## ordered Hf0.5Zr0.5O2 (space group Pc), native oxygen interstitial, ordered alloy
r²SCAN results
remark: the host may rearrange around O_i(+2)
(+2/0) charge transition level above the VBM: 0.13 eV

## AlTaO4 (space group C2/m), interstitial Al
r2SCAN with HSE06 band edges results
(+3/+2) charge transition level above the VBM: 3.15 eV
(+3/+2) charge transition level below the CBM: 2.60 eV
(+2/+1) charge transition level above the VBM: 3.89 eV
(+2/+1) charge transition level below the CBM: 1.86 eV
(+1/-1) charge transition level above the VBM: 5.12 eV
(+1/-1) charge transition level below the CBM: 0.63 eV